Calculations on the (100) surface of Fe1 Si2 Ti2 in P4/mbm (6.0 Å thick film) with r2SCAN+rVV10 (remark: doubtful) yield a near-Fermi-level density of states (DOS, window half-width ≈ 0.2 eV) of 0.638 states/eV per atom, a spin polarization near the Fermi level of -16.10 % and a maximum local spin moment of 2.624 μ_B.

Calculations on a Se_N center (site 4 of 4) in ordered Hf0.125Zr0.875N in C2/m (site fraction 1/24) with DFT-r2SCAN yield a lattice parameter a of 5.660 Å, a lattice constant b of 3.265 Å, a lattice constant c of 21.45 Å, a mean distance between the dopant and its 6 nearest neighbours of 2.589 Å and a relative variation of the volume per atom of 2.838 %.

Calculations on a neutral B_i center in Mo1 Ni4 Ru3 in Cm (cell size N_atoms = 24) with DFT-HSE06 (remark: doubtful: the average over energy may be far from the value at the Fermi level itself, and can even change the other way) yield a near-Fermi-level density of states (DOS, window half-width ≈ 0.4 eV) of 0.745 states/eV per atom.

In experiments on undoped MgSiO3 (enstatite, Pbca), the band gap is 8.8 eV (300 K, normal-incidence specular reflectance). Calculations on Pt substituting for Mg in akimotoite (MgSiO3) in R-3 (1 in 8) with DSH yield a calculated largest gap near EF of 6.024 eV, a calculated energy of the lowest unoccupied state relative to the highest occupied state of 6.024 eV, a cell spin magnetic moment of 2 μ_B and a maximum local spin moment of 1.465 μ_B.

Calculations on In2 Mo1 O8 Sn1 in Cmmm with DFT-PBEsol yield a compression modulus of 175 GPa.

With DFT-HSE06, we obtain for the (001) surface of Ni2 Pt1 in I41/amd (11.0 Å thick film) (remark: doubtful: it includes the strain energy of another functional's geometry) a surface formation energy of 1.5 J/m².

Calculations on a neutral V_Pd center in Pd3 Pt5 in R-3m (cell size N_atoms = 32) with vdW-DF3-opt1 yield a near-Fermi-level density of states (DOS, window half-width ≈ 0.4 eV) of 1.563 states/eV per atom.

With DFT-r2SCAN, we obtain for Os substituting for Ir in CaIrO4 in P21/c (1 in 4) a near-Fermi-level density of states (DOS, window half-width ≈ 0.4 eV) of 0.387 states/eV per atom, a spin polarization near the Fermi level of 41.91 %, a cell spin magnetic moment of 5.008 μ_B and a maximum local spin moment of 0.625 μ_B.